DFT results

formula, system, theory, remark, overall barrier to travel 10 Å from the most stable position [eV]
Zr interstitial in a-HfO2, "charge +4, mean over cells", HSE06 on r2SCAN geometries, not checked against measurements; a learned potential made the glass; a saddle is unconfirmed; a lower path may be missing, 5.86
Ir interstitial in a-Hf2Si2O5N2, "charge 0, mean over cells", r2SCAN+rVV10 on r2SCAN geometries, not checked against measurements; a learned potential made the glass, 3.11